Simulation summary

DD-PBE0 gives an O vacancy in amorphous In-Ga-Zn oxide (In:Ga:Zn = 3:1:1) (mean over samples, Fermi level at the conduction band minimum, against ½O2) (remark: a learned potential made the glass; not checked against measurements) a formation plus migration energy for long-range diffusion, from the lowest-energy site, charge state +2 of 3.71 eV.
HISS gives an O vacancy in amorphous InGaZnO4 (cooled at 270 K/ps) (168-atom sample no. 8, Fermi level at the conduction band minimum, against ½O2) (remark: a learned potential made the glass; not checked against measurements; corrected for the glass's own relaxation) a formation plus migration energy for long-range diffusion, from the lowest-energy site, charge state +2 of 4.51 eV.
r²SCAN predicts that missing oxygen atom in amorphous In-Ga-Zn oxide with In, Ga and Zn in the atomic ratio 1:1:4 (number of atoms: 156, sample index: 6, Fermi level: CBM, reference: ½O2) (remark: a learned potential made the glass; not checked against measurements; corrected for the glass's own relaxation) has a formation plus migration energy for long-range diffusion, from the lowest-energy site, charge state +2 of 3.56 eV.
HISS gives an O vacancy in amorphous In-Ga oxide (In:Ga = 1:2) (180-atom sample no. 6, Fermi level at the conduction band minimum, against ½O2) (remark: a learned potential made the glass; not checked against measurements; the highest saddle's energy is only estimated; corrected for the glass's own relaxation) a formation plus migration energy for long-range diffusion, from the lowest-energy site, charge state +2 of 5.23 eV.
r²SCAN gives interstitial H in a non-crystalline In-Ga-Zn mixed oxide (In:Ga:Zn = 10:1:1 by moles of metal) (number of atoms: 177, sample index: 6, Fermi level: CBM, reference: ½H2) (remark: a learned potential made the glass; the activation energy is too high, to judge by measurements) a formation plus migration energy for long-range diffusion, from the lowest-energy site, charge state +1 of -0.34 eV.
HISS gives H interstitial in amorphous In-Zn-O (In:Zn = 2:1) (number of atoms: 168, sample index: 4, Fermi level: CBM, reference: ½H2) (remark: a learned potential made the glass; the activation energy is too high, to judge by measurements) a formation plus migration energy for long-range diffusion, from the lowest-energy site, charge state +1 of 0.05 eV.
HSE gives interstitial H in a non-crystalline In-Ga-Zn mixed oxide (In:Ga:Zn = 1:4:1 by moles of metal) (number of atoms: 174, sample index: 6, Fermi level: CBM, reference: ½H2) (remark: a learned potential made the glass; the activation energy is too high, to judge by measurements) a formation plus migration energy for long-range diffusion, from the lowest-energy site, charge state +1 of 0.83 eV.
HISS gives an O vacancy in amorphous Ga2O3 (180-atom sample no. 5, Fermi level at the conduction band minimum, against ½O2) (remark: a learned potential made the glass; not checked against measurements) a formation plus migration energy for long-range diffusion, from the lowest-energy site, charge state +2 of 6.48 eV.
DD-PBE0 predicts that interstitial H in amorphous In-Ga oxide (In:Ga = 2:1) (180-atom sample no. 2, Fermi level at the conduction band minimum, against ½H2) (remark: a learned potential made the glass; the activation energy is too high, to judge by measurements) has a formation plus migration energy for long-range diffusion, from the lowest-energy site, charge state +1 of 0.45 eV.
r²SCAN gives an O vacancy in amorphous In-Zn oxide (In:Zn = 1:3) (153-atom sample no. 4, Fermi level at the conduction band minimum, against ½O2) (remark: a learned potential made the glass; not checked against measurements) a formation plus migration energy for long-range diffusion, from the lowest-energy site, charge state +2 of 2.99 eV.
DD-PBE0 gives interstitial H in amorphous In-Ga oxide (In:Ga = 1:5) (180-atom sample no. 8, Fermi level at the conduction band minimum, against ½H2) (remark: a learned potential made the glass; the activation energy is too high, to judge by measurements) a formation plus migration energy for long-range diffusion, from the lowest-energy site, charge state +1 of 1.28 eV.
HISS predicts that an O vacancy in amorphous In-Ga-Zn oxide (In:Ga:Zn = 1:3:2) (168-atom sample no. 2, Fermi level at the conduction band minimum, against ½O2) (remark: a learned potential made the glass; not checked against measurements) has a formation plus migration energy for long-range diffusion, from the lowest-energy site, charge state +2 of 5.74 eV.
r²SCAN predicts that an O vacancy in amorphous In-Ga-Zn oxide (In:Ga:Zn = 2:3:1) (174-atom sample no. 1, Fermi level at the conduction band minimum, against ½O2) (remark: a learned potential made the glass; not checked against measurements) has a formation plus migration energy for long-range diffusion, from the lowest-energy site, charge state +2 of 3.58 eV.
DD-PBE0 gives interstitial H in a non-crystalline In-Ga-Zn mixed oxide (In:Ga:Zn = 2:1:3 by moles of metal) (number of atoms: 162, sample index: 3, Fermi level: CBM, reference: ½H2) (remark: a learned potential made the glass; the activation energy is too high, to judge by measurements) a formation plus migration energy for long-range diffusion, from the lowest-energy site, charge state +1 of 0.58 eV.
HSE06 (relaxed in HSE06) predicts that O-vacancy defect in an a-In-Zn-O film composition of In:Zn = 1:5 (atomic) (number of atoms: 150, sample index: 3, Fermi level: CBM, reference: ½O2) (remark: a learned potential made the glass; not checked against measurements; corrected for the glass's own relaxation; a lower path may be missing) has a formation plus migration energy for long-range diffusion, from the lowest-energy site, charge state +2 of 3.23 eV.
HSE06 (relaxed in HSE06) gives O-vacancy defect in an a-In-Zn-O film composition of In:Zn = 1:2 (atomic) (number of atoms: 156, sample index: 1, Fermi level: CBM, reference: ½O2) (remark: a learned potential made the glass; not checked against measurements; the highest saddle's energy is only estimated) a formation plus migration energy for long-range diffusion, from the lowest-energy site, charge state +2 of 3.00 eV.
DD-PBE0 predicts that interstitial H in a non-crystalline In-Ga-Zn mixed oxide (In:Ga:Zn = 5:1:3 by moles of metal) (number of atoms: 168, sample index: 6, Fermi level: CBM, reference: ½H2) (remark: a learned potential made the glass; the activation energy is too high, to judge by measurements) has a formation plus migration energy for long-range diffusion, from the lowest-energy site, charge state +1 of 0.33 eV.
r²SCAN gives an O vacancy in amorphous In-Ga oxide (In:Ga = 1:1) (180-atom sample no. 3, Fermi level at the conduction band minimum, against ½O2) (remark: a learned potential made the glass; not checked against measurements; corrected for the glass's own relaxation) a formation plus migration energy for long-range diffusion, from the lowest-energy site, charge state +2 of 3.37 eV.
HSE06 (relaxed in HSE06) predicts that missing oxygen atom in amorphous In-Ga-Zn oxide with In, Ga and Zn in the atomic ratio 1:2:1 (number of atoms: 171, sample index: 1, Fermi level: CBM, reference: ½O2) (remark: a learned potential made the glass; not checked against measurements) has a formation plus migration energy for long-range diffusion, from the lowest-energy site, charge state +2 of 4.02 eV.
DD-PBE0 predicts that interstitial H in amorphous In-Zn oxide (In:Zn = 1:1) (mean over samples, Fermi level at the conduction band minimum, against ½H2) (remark: a learned potential made the glass; the activation energy is too high, to judge by measurements) has a formation plus migration energy for long-range diffusion, from the lowest-energy site, charge state +1 of 0.17 eV.
HSE06 (relaxed in HSE06) predicts that H interstitial in amorphous Ga-Zn-O (Ga:Zn = 2:1) (number of atoms: 168, sample index: 8, Fermi level: CBM, reference: ½H2) (remark: a learned potential made the glass; the activation energy is too high, to judge by measurements) has a formation plus migration energy for long-range diffusion, from the lowest-energy site, charge state +1 of 1.19 eV.
HISS predicts that interstitial H in amorphous Ga-Zn oxide (Ga:Zn = 1:1) (162-atom sample no. 5, Fermi level at the conduction band minimum, against ½H2) (remark: a learned potential made the glass; the activation energy is too high, to judge by measurements) has a formation plus migration energy for long-range diffusion, from the lowest-energy site, charge state +1 of 1.26 eV.
HSE06 (relaxed in HSE06) predicts that missing oxygen atom in amorphous In-Ga-Zn oxide with In, Ga and Zn in the atomic ratio 2:1:2 (number of atoms: 161, sample index: 5, Fermi level: CBM, reference: ½O2) (remark: a learned potential made the glass; not checked against measurements; corrected for the glass's own relaxation) has a formation plus migration energy for long-range diffusion, from the lowest-energy site, charge state +2 of 3.26 eV.
DD-PBE0 predicts that missing oxygen atom in amorphous In-Ga-Zn oxide with In, Ga and Zn in the atomic ratio 3:2:1 (number of atoms: 174, sample index: 8, Fermi level: CBM, reference: ½O2) (remark: a learned potential made the glass; not checked against measurements) has a formation plus migration energy for long-range diffusion, from the lowest-energy site, charge state +2 of 4.25 eV.